Calculated properties

Crystal  Functional  Height of Cu above the clean surface's top atoms [Å]  Displacement of Cu from the lattice site [Å]  Distance from Cu to the nearest Ta [Å]  Distance from Cu to the nearest N [Å]  Bader charge of Cu [e]  Largest displacement of a host atom [Å]
N-terminated ε-TaN(10-11) surface with one N atom 2.4 Å below it replaced by Cu  rev-vdW-DF2  -2.05  0.38  2.29  2.30  -0.77  0.51